compound & symmetry & theory & formation energy [eV/atom] \\
\hline
Bi$_2$Sr$_5$Te$_2$ & P2$_1$, no. 4 & r2SCAN+rVV10 & -1.5 \\